Simulation summary

F-43m CuI(110) on I-42d AgInSe2(110) was studied in r2SCAN+rVV10 with HSE06 band edges (remark: not checked against measurements), where its valence band offset ΔEv (positive if lower in AgInSe2) equals 0.30 eV and its conduction band offset ΔEc (positive if lower in AgInSe2) equals 1.97 eV.
Within HSE06, tetragonal CuAlSe2(110) covered by cubic Si(110) (remark: not checked against measurements) is found to have a valence band offset ΔEv (positive if lower in CuAlSe2) of 0.63 eV and a conduction band offset ΔEc (positive if lower in CuAlSe2) of -0.55 eV.
Within HSE06, cubic CdTe(100) covered by tetragonal HgCdTe2(001) [zincblende (100)] (remark: not checked against measurements) is found to have a valence band offset ΔEv (positive if lower in CdTe) of 0.19 eV and a conduction band offset ΔEc (positive if lower in CdTe) of -0.65 eV.
I-42d AgInS2(110) on F-43m GaAs(110) was studied in r2SCAN+rVV10 with dielectric-dependent hybrid r2SCAN band edges (remark: not checked against measurements), where its valence band offset ΔEv (positive if lower in GaAs) equals -0.99 eV and its conduction band offset ΔEc (positive if lower in GaAs) equals -0.59 eV.
tetragonal CdGeAs2(110) covered by tetragonal MgSiAs2(110) was studied in r2SCAN+rVV10 with dielectric-dependent hybrid r2SCAN band edges (remark: this method missed its lab check), where its valence band offset ΔEv (positive if lower in CdGeAs2) equals -0.70 eV and its conduction band offset ΔEc (positive if lower in CdGeAs2) equals 0.81 eV.
R-3m RbHoO2(10-14) on I-42d SiO2(110) was studied in r2SCAN+rVV10 with HSE06 band edges (remark: 4f levels left out), where its valence band offset ΔEv (positive if lower in SiO2) equals 3.70 eV and its conduction band offset ΔEc (positive if lower in SiO2) equals 0.93 eV.
cubic InSb(110) covered by tetragonal InGaSb2(100) [zincblende (110)] was studied in r2SCAN+rVV10 with HSE06 band edges (remark: not checked against measurements), where its valence band offset ΔEv (positive if lower in InSb) equals 0.05 eV and its conduction band offset ΔEc (positive if lower in InSb) equals 0.08 eV.
Within HSE06, tetragonal ZnGeP2(110) covered by tetragonal CuInS2(110) (remark: not checked against measurements) is found to have a valence band offset ΔEv (positive if lower in ZnGeP2) of -0.17 eV and a conduction band offset ΔEc (positive if lower in ZnGeP2) of -0.84 eV.
tetragonal ZrO2(001) covered by cubic Ag3PO4(100) was studied in r2SCAN+rVV10 with HSE06 band edges, where its valence band offset ΔEv (positive if lower in ZrO2) equals 1.51 eV and its conduction band offset ΔEc (positive if lower in ZrO2) equals -2.42 eV.
Within r2SCAN+rVV10 with dielectric-dependent hybrid r2SCAN band edges, tetragonal InGaP2(112) [zincblende (110)] covered by cubic Si(110), lattice match 2 (remark: not checked against measurements) is found to have a valence band offset ΔEv (positive if lower in InGaP2) of 0.14 eV and a conduction band offset ΔEc (positive if lower in InGaP2) of -0.65 eV.
Within r2SCAN+rVV10 with HSE06 band edges, tetragonal ZnGeP2(110) covered by tetragonal ZnSiAs2(110) (remark: not checked against measurements) is found to have a valence band offset ΔEv (positive if lower in ZnGeP2) of 0.27 eV and a conduction band offset ΔEc (positive if lower in ZnGeP2) of 0.10 eV.
F-43m AlP(111)A on P21/c La2SiO5(100) was studied in r2SCAN+rVV10 with HSE06 band edges, where its valence band offset ΔEv (positive if lower in La2SiO5) equals 2.96 eV and its conduction band offset ΔEc (positive if lower in La2SiO5) equals -1.01 eV.
Within r2SCAN+rVV10 with HSE06 band edges, cubic GaAs(110) covered by tetragonal RuIn3(101) is found to have a valence band offset ΔEv (positive if lower in GaAs) of 0.10 eV and a conduction band offset ΔEc (positive if lower in GaAs) of -0.64 eV.
Within r2SCAN+rVV10 with HSE06 band edges, tetragonal CuAlS2(110) covered by cubic Gd2O3(110) (remark: 4f levels left out) is found to have a valence band offset ΔEv (positive if lower in CuAlS2) of -2.62 eV and a conduction band offset ΔEc (positive if lower in CuAlS2) of -0.37 eV.
cubic CdSe(110) covered by cubic BAs(110) was studied in r2SCAN+rVV10 with HSE06 band edges, where its valence band offset ΔEv (positive if lower in CdSe) equals 0.95 eV and its conduction band offset ΔEc (positive if lower in CdSe) equals 1.31 eV.
tetragonal MnO2(110) covered by orthorhombic Rb2P3(111) was studied in r2SCAN+rVV10 with HSE06 band edges, where its valence band offset ΔEv (positive if lower in MnO2) equals 1.21 eV and its conduction band offset ΔEc (positive if lower in MnO2) equals 0.79 eV.